SnIr (P-3m1), point defect Si_Sn, 1 in 18 | hybrid DFT (HSE06) | substitution energy: -0.93 eV